First-principles data

Compound; Space group; Method; Result
Hf2GeN4; Fd-3m, #227; r²SCAN; "density ρ 9.48 g/cm³; cohesion energy 6.29 eV/atom; N(EF) 0.077 per eV per atom"
TiNbAl2 intermetallic; I4/mmm, #139; GGA-PBEsol; "density ρ 5.05 g/cm³; energy relative to the most stable decomposition products -5 meV/atom; N(EF) 0.76 per eV per atom"
Pd5PbBi intermetallic; Cm, #8; LDA; "density ρ 13.49 g/cm³; N(EF) 0.39 per eV per atom"
NaPd3AsP5; P2_1/c, #14; GGA-PBEsol; density ρ 5.55 g/cm³